At the vdW-DF-C09 level, Hg3Sn3Se2Te4 [C2/m, #12] (C2/m atomic arrangement with 50% mixed pairs) shows a mean density of states in a window of roughly ±0.4 eV centred on EF of 0.331 states/eV per atom.

According to DFT (r2SCAN), Ti3Zr3C2N4 [Pmm2, #25] (+1.2% uniaxial deformation along [010]) has a mean density of states in a window of roughly ±0.4 eV centred on EF of 0.334 states/eV per atom, an E_strained − E_unstrained of 2.350 meV/atom and a uniaxial tensile stress (negative in compression) of 5.487 GPa.

According to hybrid DFT (HSE06), the Nb-Cu-Al compound NbCu3Al2 [P63/mmc, #194] has a mean density of states in a window of roughly ±0.4 eV centred on EF of 0.273 states/eV per atom.

According to DFT-PBEsol, the Fe-Al-Ga compound Fe9Al2Ga [C2/m, #12] (ordered Immm structure) has a mean density of states in a window of roughly ±0.4 eV centred on EF of 1.029 states/eV per atom, a spin polarization ratio near the Fermi energy of -20.28 % and a largest on-site spin moment of 2.377 Bohr magnetons.

At the AM05 level, Sc3Co2Zn [P4/mmm] (spins ferromagnetic) shows a mean density of states in a window of roughly ±0.4 eV centred on EF of 0.631 states/eV per atom, a spin polarization ratio near the Fermi energy of 3.28 % and a largest on-site spin moment of 0.257 Bohr magnetons.

According to DFT-PBEsol, the Ca-Pd-Ga compound CaPdGa [P21/c, #14] ((100) in-plane biaxial strain of +1%) has a mean density of states in a window of roughly ±0.4 eV centred on EF of 0.416 states/eV per atom, an E_strained − E_unstrained of 1.040 meV/atom and an average of the two in-plane principal stresses (tension taken as positive) of 0.803 GPa.

According to r2SCAN+SOC, vanadium monoxide (VO) [I-4m2, #119] has a mean density of states in a window of roughly ±0.4 eV centred on EF of 0.429 states/eV per atom, a largest on-site spin moment of 1.945 Bohr magnetons and a magnitude of the largest atomic orbital magnetic moment of 0.024 Bohr magnetons.

According to optPBE-vdW, Al4In2N3P3 [Cm, #8] (remark: doubtful) has a mean density of states in a window of roughly ±0.4 eV centred on EF of 0.037 states/eV per atom.

At the DFT (LDA) level, URh2Ga2 [Fmmm] shows a mean density of states in a window of roughly ±0.4 eV centred on EF of 1.754 states/eV per atom and a largest on-site spin moment of 1.889 Bohr magnetons.

At the DFT-PBEsol level, nickel gallium fluoride (NiGaF6) [R-3, #148] (moments aligned ferromagnetically) shows a mean density of states in a window of roughly ±0.4 eV centred on EF of 0.362 states/eV per atom, a spin polarization ratio near the Fermi energy of 79.18 % and a largest on-site spin moment of 0.805 Bohr magnetons.

At the DFT (r2SCAN) level, the Pu-Lu-Co compound Pu4LuCo3 [I4/mcm, #140] (remark: doubtful) shows a mean density of states in a window of roughly ±0.4 eV centred on EF of 1.473 states/eV per atom, a spin polarization ratio near the Fermi energy of 64.38 %, a modulus of rigidity (Hill average) of 18.07 GPa, an aggregate Young's modulus Y (VRH) of 49.47 GPa, a c11 of 100.4 GPa and a c12 of 69.12 GPa.

According to DFT (r2SCAN), the Ta-V-Pd compound Ta2VPd12 [I4/m, #87] has a mean density of states in a window of roughly ±0.4 eV centred on EF of 0.793 states/eV per atom.

According to DFT-PBEsol, PtPd15 [P-6m2] has a mean density of states in a window of roughly ±0.4 eV centred on EF of 1.882 states/eV per atom.

At the PBEsol+SOC level, CuFeAg2As2O8 [P-4, #81] shows a mean density of states in a window of roughly ±0.4 eV centred on EF of 0.329 states/eV per atom, a largest on-site spin moment of 3.661 Bohr magnetons and a magnitude of the largest atomic orbital magnetic moment of 0.016 Bohr magnetons.

At the r2SCAN+rVV10 level, the Hf-Mn-Ni compound HfMn2Ni9 [P4/mmm, #123] shows a mean density of states in a window of roughly ±0.4 eV centred on EF of 0.592 states/eV per atom, a spin polarization ratio near the Fermi energy of -25.70 % and a largest on-site spin moment of 3.699 Bohr magnetons.

At the hybrid DFT (HSE06) level, MnFeCo16 [C2/m] shows a mean density of states in a window of roughly ±0.4 eV centred on EF of 0.247 states/eV per atom, a spin polarization ratio near the Fermi energy of -18.28 % and a largest on-site spin moment of 3.964 Bohr magnetons.

At the hybrid DFT (HSE06) level, the Sr-Ca-Mg-In compound SrCa3MgIn3 [R-3m, #166] (R-3m atomic arrangement with 25% mixed pairs) shows a mean density of states in a window of roughly ±0.4 eV centred on EF of 0.425 states/eV per atom.

According to DFT (r2SCAN), the Ti-W-Co compound TiW3Co8 [P-4m2, #115] has a mean density of states in a window of roughly ±0.4 eV centred on EF of 1.069 states/eV per atom, a spin polarization ratio near the Fermi energy of -18.59 % and a largest on-site spin moment of 1.797 Bohr magnetons.

According to rVV10, the W-Cr compound W4Cr9 [R-3m, #166] has a mean density of states in a window of roughly ±0.4 eV centred on EF of 1.134 states/eV per atom.

According to DFT-PBEsol, mercury manganese telluride (HgMn6Te7) [I-4m2, #119] (same cell size and shape as HgZn6Te7) has a mean density of states in a window of roughly ±0.4 eV centred on EF of 0.657 states/eV per atom, a spin polarization ratio near the Fermi energy of -49.43 % and a largest on-site spin moment of 4.146 Bohr magnetons.

According to hybrid DFT (HSE06), Ti2NbNi3Cu3Al3 [Imm2] (at 10 GPa) has a mean density of states in a window of roughly ±0.4 eV centred on EF of 0.211 states/eV per atom.

According to DFT (r2SCAN), Ti2Si2MoC5 [P3m1, #156] (P3m1 atomic arrangement with 0% mixed pairs) has a mean density of states in a window of roughly ±0.4 eV centred on EF of 0.374 states/eV per atom and a total energy with respect to the P3m1 configuration with 25% unlike-atom pairs of 34.29 meV/atom.

At the hybrid DFT (HSE06) level, the Au-Al-Ga compound Au4AlGa [Pmc21, #26] shows a mean density of states in a window of roughly ±0.4 eV centred on EF of 0.195 states/eV per atom.

At the BEEF-vdW level, cobalt gallium germanide (Co3Ga2Ge) [Cmmm, #65] (non-spin-polarized) shows a mean density of states in a window of roughly ±0.4 eV centred on EF of 0.740 states/eV per atom.

According to hybrid DFT (HSE06), LaCe2Fe3Ge9 [Fmm2] has a mean density of states in a window of roughly ±0.4 eV centred on EF of 0.433 states/eV per atom.

According to hybrid DFT (HSE06), Zr2Ti2Fe2As3 [P1] has a mean density of states in a window of roughly ±0.4 eV centred on EF of 0.352 states/eV per atom.

According to DFT (LDA), Cr2CN [Ama2, #40] has a mean density of states in a window of roughly ±0.4 eV centred on EF of 0.532 states/eV per atom.

At the r2SCAN+D3(BJ) level, C4MnNTe5 [C2/c, #15] shows a mean density of states in a window of roughly ±0.4 eV centred on EF of 0.353 states/eV per atom and a spin polarization ratio near the Fermi energy of 1.27 %.

At the hybrid DFT (HSE06) level, Ti6Co5Ir [Immm] shows a mean density of states in a window of roughly ±0.4 eV centred on EF of 0.385 states/eV per atom, a spin polarization ratio near the Fermi energy of 58.92 % and a largest on-site spin moment of 1.786 Bohr magnetons.

At the LDA (VWN) level, the Ni-Cu compound NiCu4 [P42/m, #84] (external pressure of 8 GPa) shows a mean density of states in a window of roughly ±0.4 eV centred on EF of 0.478 states/eV per atom.

According to BEEF-vdW, RhSn2 [Fddd] has a mean density of states in a window of roughly ±0.4 eV centred on EF of 0.465 states/eV per atom.

According to r2SCAN+D3(BJ), P [Pa-3] (at 3 GPa) (remark: doubtful) has a mean density of states in a window of roughly ±0.4 eV centred on EF of 0.319 states/eV per atom.